{"formula": "cadmium selenide (CdSe)", "case": "(10-10) film, ≈15 Å thick, Se → S substitution at the outermost Se sites", "xc": "DFT (PBEsol)", "computed smallest direct gap [eV]": 1.064}
{"formula": "Si2Ge2H", "case": "sheet, bromine replacing the outermost hydrogen", "xc": "HSE06@PBE", "computed smallest direct gap [eV]": 1.300}
{"formula": "ordered In0.5Ga0.5Se", "sg": "R3m, no. 160", "xc": "PBE0@PBE", "computed smallest direct gap [eV]": 1.597}
{"formula": "Janus SnSSe", "sg": "P3m1", "case": "sheet, 5 layers", "xc": "HSEsol", "computed smallest direct gap [eV]": 1.322}
{"formula": "Sn3Se2Te", "sg": "Immm", "case": "(100) surface, 4.4 Å film", "xc": "r2SCAN meta-GGA", "computed smallest direct gap [eV]": 1.055}
{"formula": "bismuth telluride (Bi2Te3)", "sg": "R-3m, no. 166", "case": "sheet, 3L", "measured": "bulk Bi2Te3 (R-3m): smallest direct gap 0.18 eV", "xc": "HSE06@PBE", "computed smallest direct gap [eV]": 0.721}
{"formula": "Zn2HgCdS4", "sg": "Cm, no. 8", "xc": "HSE06@PBE", "computed smallest direct gap [eV]": 1.915}
{"formula": "Cs2SnF6", "sg": "P-3m1", "case": "(11-20) surface, 6.3 Å film", "xc": "HSE06@PBE", "computed smallest direct gap [eV]": 7.705}
{"formula": "ScHO2", "sg": "Cmc2_1, no. 36", "case": "sheet, 2L", "xc": "HSE06 hybrid DFT", "computed smallest direct gap [eV]": 5.439}
{"formula": "alpha-lithium aluminate", "case": "(11-20) surface plane, slab thickness = 8.5 Å", "xc": "DFT (PBEsol)", "computed smallest direct gap [eV]": 3.532}
{"formula": "MoSSe", "sg": "P3m1, no. 156", "xc": "HSE06@PBE", "computed smallest direct gap [eV]": 1.437}
{"formula": "zinc telluride (ZnTe)", "case": "(110) surface plane, slab thickness = 6.4 Å", "measured": "bulk ZnTe (F-43m): band gap 2.3 eV (300 K)", "xc": "HSE06 hybrid DFT", "computed smallest direct gap [eV]": 2.827}